Simulation summary

Compound & Symmetry & System & Functional & Remark & Result & experiment \\
\hline
Nb2Cr2CN & P4mm & - & LDA & - & density of states within about 0.2 eV of the Fermi level 0.424 states/eV per atom & - \\
SnReS4 & P-6m2 & - & LDA & - & density of states within about 0.2 eV of the Fermi level 0.380 states/eV per atom & - \\
umangite (Cu3Se2) & - & (001) plane strained biaxially by +1.5% & PBEsol & - & density of states within about 0.2 eV of the Fermi level 0.836 states/eV per atom; energy relative to the unstrained cell 1.704 meV/atom; mean in-plane stress, positive in tension 1.096 GPa & - \\
RuPdGe & P4/nmm & biaxially strained by +3% in the (001) plane, cell otherwise fixed & AM05 & - & density of states within about 0.2 eV of the Fermi level 1.306 states/eV per atom; spin polarisation near the Fermi level -5.62 %; largest spin moment on one atom 0.358 μB & - \\
bct Sn & I4/mmm & - & PBEsol & - & density of states within about 0.2 eV of the Fermi level 0.538 states/eV per atom; mean Fermi velocity 15.09 10⁵ m/s; shear modulus (Hill average) 12.73 GPa; Young's modulus (Hill average) 35.49 GPa; elastic constant C11 60.74 GPa; elastic constant C12 49.91 GPa & Sn (I41/amd): shear modulus 20.8 GPa (polycrystal, rolled); Sn (tetragonal, I41/amd): Young's modulus 49.9 GPa \\
TiHfSi & P63/mmc & - & WC & doubtful & density of states within about 0.2 eV of the Fermi level 0.358 states/eV per atom & - \\
ZrSnTe4 & P-3m1 & - & LDA & - & density of states within about 0.2 eV of the Fermi level 0.360 states/eV per atom & - \\
Sr2In2GaPb & P3m1 & - & optB88-vdW & - & density of states within about 0.2 eV of the Fermi level 0.533 states/eV per atom & - \\
FeB-type YNi & - & (001) plane strained biaxially by -0.8% & PBE & - & density of states within about 0.2 eV of the Fermi level 0.750 states/eV per atom & - \\
NbWO5 & Amm2 & (001) plane strained biaxially by -2.4% & PBEsol & - & density of states within about 0.2 eV of the Fermi level 0.418 states/eV per atom; energy relative to the unstrained cell 25.52 meV/atom; mean in-plane stress, positive in tension -12.50 GPa & - \\
δ-Al3Ni2 & - & - & r2SCAN & - & density of states within about 0.2 eV of the Fermi level 0.244 states/eV per atom & - \\
Ni2In-type Cu2In & - & - & PW91 & - & density of states within about 0.2 eV of the Fermi level 0.180 states/eV per atom & - \\
Si5C2Ge3 & I-4m2 & (001) plane strained biaxially by +1% & GFN1-xTB (tight binding) & - & density of states within about 0.2 eV of the Fermi level 0.064 states/eV per atom; energy relative to the unstrained cell 1.786 meV/atom; mean in-plane stress, positive in tension 1.780 GPa & - \\
Ge3C & P-3m1 & - & r²SCAN+rVV10 & doubtful & density of states within about 0.2 eV of the Fermi level 0.054 states/eV per atom & - \\
ZrTiNb2N4 & R3m & - & optB86b-vdW & - & density of states within about 0.2 eV of the Fermi level 0.406 states/eV per atom & - \\
SmPd2Al2 & I4/mmm & in the unit cell of SmPd2Ga2 & PBEsol & - & density of states within about 0.2 eV of the Fermi level 2.327 states/eV per atom; spin polarisation near the Fermi level 70.89 %; largest spin moment on one atom 5.598 μB & - \\
VSnTiSe6 & P3m1 & - & rev-vdW-DF2 & - & density of states within about 0.2 eV of the Fermi level 0.404 states/eV per atom; spin polarisation near the Fermi level 46.35 %; largest spin moment on one atom 1.247 μB & - \\
FePd & R-3m & - & r2SCAN & - & density of states within about 0.2 eV of the Fermi level 0.861 states/eV per atom; mean Fermi velocity 3.943 10⁵ m/s; spin polarisation near the Fermi level -68.86 %; largest spin moment on one atom 3.171 μB & FePd (CuAu type, P4/mmm): ordered moment 2.9 μB (for Fe, ordered state) \\
HfNbCN & P4/mmm & (001) plane strained biaxially by +1% & PBEsol & - & density of states within about 0.2 eV of the Fermi level 0.351 states/eV per atom; mean Fermi velocity 8.027 10⁵ m/s; energy relative to the unstrained cell 4.889 meV/atom; mean in-plane stress, positive in tension 7.028 GPa & - \\
Cu & Fm-3m & +1% biaxial strain in the (001) plane & r2SCAN & doubtful: the differences between the cells may be largely numerical noise or rounding & density of states within about 0.2 eV of the Fermi level 0.280 states/eV per atom & - \\
Mn6ZnGe & P4/mmm & - & PBE & not the ground state & density of states within about 0.2 eV of the Fermi level 1.205 states/eV per atom; spin polarisation near the Fermi level 35.69 %; largest spin moment on one atom 2.044 μB & - \\
Cs2LiInI6 & P4/mmm & - & WC & doubtful & density of states within about 0.2 eV of the Fermi level 0.217 states/eV per atom & - \\
VZrTiN3 & P3m1 & - & PBEsol & - & density of states within about 0.2 eV of the Fermi level 0.503 states/eV per atom & - \\
Sn3Ge7 & R3m & +2.25% biaxial strain in the (0001) plane & r²SCAN+rVV10 & - & density of states within about 0.2 eV of the Fermi level 0.098 states/eV per atom & - \\
antiperovskite Sc3InN & - & (001) plane strained biaxially by -4.5% & r²SCAN+SOC & - & density of states within about 0.2 eV of the Fermi level 0.428 states/eV per atom & - \\
Ba2SbI & P4/mmm & (001) plane strained biaxially by +1.6% & LDA+SOC & doubtful & density of states within about 0.2 eV of the Fermi level 0.170 states/eV per atom & - \\
CaMg2Pb & P4/mmm & on the lattice of SrMg2Pb & WC & - & density of states within about 0.2 eV of the Fermi level 0.502 states/eV per atom; mean Fermi velocity 6.681 10⁵ m/s & - \\
CSi5 & P3m1 & - & PBEsol & - & density of states within about 0.2 eV of the Fermi level 0.133 states/eV per atom; shear modulus (Hill average) 56.91 GPa; Young's modulus (Hill average) 144.0 GPa; elastic constant C11 157.4 GPa; elastic constant C12 53.58 GPa; elastic constant C13 65.48 GPa & - \\
Ir2Cu & Fm-3m & at 20 GPa & LDA & - & density of states within about 0.2 eV of the Fermi level 1.320 states/eV per atom; mean Fermi velocity 3.839 10⁵ m/s & - \\
PdTaNbSe6 & Cm & (001) plane strained biaxially by -1.5% & r²SCAN+rVV10 & - & density of states within about 0.2 eV of the Fermi level 0.137 states/eV per atom; energy relative to the unstrained cell 3.441 meV/atom; mean in-plane stress, positive in tension -1.732 GPa & - \\
LiFeP & P4/nmm & - & rSCAN & - & density of states within about 0.2 eV of the Fermi level 0.480 states/eV per atom & - \\
Ti6IrAu & Pm-3 & - & LDA & - & density of states within about 0.2 eV of the Fermi level 1.240 states/eV per atom & - \\